DFT results

- La$_6$Pd$_{12}$PtZn$_4$ [Amm2, #38], closely spaced impurity pair: DFT-HSE06 (remark: doubtful: it includes the strain energy of another functional's geometry) pair binding energy (negative = bound) 0.542 eV
- Ni$_3$Fe$_2$Cu$_3$ [Cmmm, #65]: DFT-r2SCAN formation energy per atom 0.04 eV atom⁻¹
- BiSbTe$_3$ [Pmn2$_1$, #31], freestanding sheet, 2-layer: rVV10 direction-averaged hole mass m$_h$ (harmonic mean) 0.475 mₑ
- SnHf$_2$MoS$_8$ [C2/m, #12], neutral Sn antisite on the Hf site, simulation box of 24 atoms: r²SCAN-L DOS within ~0.4 eV of E$_F$ 0.380 states/eV per atom
- YRhGa [Pnma, #62]: DFT-r2SCAN volume 18.8 A^3/atom
- TiRu$_3$P$_2$ [Pmc2$_1$, #26], neutral Ru antisite on the P site (next to 8 Ru and 1 Ti), simulation box of 24 atoms: DFT (LDA) DOS within ~0.4 eV of E$_F$ 0.567 states/eV per atom
- Hf3Zr2VN6 [P4mm]: DFT-PBEsol (remark: not the ground state) DOS within ~0.4 eV of E$_F$ 0.405 states/eV per atom, spin polarization around the Fermi energy 17.93 %, maximum local spin moment 1.160 μ_B
- Heusler Co2MnGa [Fm-3m]: DFT-PBEsol DOS within ~0.4 eV of E$_F$ 0.705 states/eV per atom, spin polarization around the Fermi energy 59.90 %, maximum local spin moment 2.642 μ_B; vs observed: ordered moment 3 μB (L21, for Mn)
- GaO, (110) film, about 9 Å thick: N12 workfunction 4.92 eV
- InAl$_3$P$_3$Sb (11$\bar{2}$0) [R3m, #160], 10.1 Å slab: DFT (LDA) ionization potential 5.20 eV
- Na$_4$NpO$_5$ [I4/m, #87], N replacing O (6-fold site), substitution level 1/15: PBEsol+U calculated occupied-unoccupied gap 0.000 eV
- CoMoAs$_2$ (10$\bar{1}$0) [P6$_3$/mmc, #194], 11.8 Å slab: r²SCAN+rVV10 (remark: doubtful: it includes the strain energy of another functional's geometry) surface energy γ 1.99 J m-2
- Ca$_4$Mg$_2$Co$_3$Rh [C2, #5]: DFT-HSE06 calculated bandgap 0.00 eV
- NaMnBi [P4/nmm, #129], neutral Bi vacancy, simulation box of 24 atoms: PBEsol+DMFT maximum long-time d-shell magnetic moment in the paramagnetic phase 4.687 μ_B, highest instantaneous on-site magnetic moment of the d electrons 4.723 μ_B
- Sn$_4$SbP$_2$ (10$\bar{1}$1) [R$\bar{3}$m, #166], 10.5 Å slab: PET-OMAD-S (machine-learned potential) surface energy γ 0.51 J m-2
- Zn$_6$S$_5$Se [P31m, #157], neutral Zn vacancy (site 1 of 3), 36-atom supercell, elemental reference states: DFT-r2SCAN formation energy 4.53 eV